Computed values

compound & symmetry & method & result \\
\hline
dichromium carbide & No. 60 & r²SCAN & plasma frequency 2.00 eV; rms Fermi velocity 1.76 ×10⁵ m/s; resistivity times mean free path 23.4 ×10⁻¹⁶ Ω m²; lowest plasma frequency 1.65 eV; highest plasma frequency 2.20 eV; resistivity times mean free path along best axis 18.6 ×10⁻¹⁶ Ω m² \\
ScAsSe & I4/mmm & r²SCAN & interband ε2 (3 eV) 13; interband ε2 (5 eV) 9.2 \\